Calculated properties

vdW-DF run on Zr3RuO (Cmcm), (110) surface, 12.6 Å film finished: E_vac − EF = 2.64 eV
SOGGA run on S1 Se3 Zr2, substitutional phosphorus on the selenium site (P_Se) (site 3 of 3) in a sheet, 1 out of 18 (remark: doubtful) finished: E_vac − EF = 5.96 eV